(0001)-oriented β-trisilicon tetranitride surface, d_slab = 7.3 Å by DFT-LDA (remark: doubtful: it includes the strain energy of another functional's geometry) => surface formation energy 3.1 J/m2 [lab value: Si3N4 (phase not stated): mean surface energy 1.8 J/m² (clean powder surface)]